Computed values

CaPd2GeSi (I4mm)
functional: r²SCAN
ΔEf: -0.78 eV atom⁻¹

orthorhombic HfZrMoSi2 (#65)
functional: PET-MAD-S 1.6 (machine-learned potential)
ΔEf: -0.87 eV atom⁻¹

monoclinic MgZn3S2Se2 (#6)
functional: PBEsol
ΔEf: -0.88 eV atom⁻¹

orthorhombic Mn2Fe4GeGa (#38)
functional: MS-PBEl
remark: doubtful: it includes the strain energy of another functional's geometry
ΔEf: -0.13 eV atom⁻¹

orthorhombic cesium iodate (CsIO3) (#31)
functional: SevenNet-0 (machine-learned potential)
ΔEf: -1.04 eV atom⁻¹
measured: CsIO3 (phase not stated): formation enthalpy = -525.9 kJ/mol (298 K)

Hf5ZrZn2O2 (Amm2)
functional: HSE06
ΔEf: -1.16 eV atom⁻¹

orthorhombic UMoB4 (#65)
functional: PBEsol
ΔEf: -0.54 eV atom⁻¹

Ca2LaInSe3S (Pm)
functional: PBEsol
ΔEf: -1.65 eV atom⁻¹